{"compound": "Mg2SCl2", "space_group": "No. 164", "method": "HSE06+D3(BJ)", "theoretical minimum vertical band gap [eV]": 5.632}
{"compound": "LiBeZrAu", "space_group": "F-43m", "method": "hybrid DFT (HSE06)", "theoretical minimum vertical band gap [eV]": 1.339}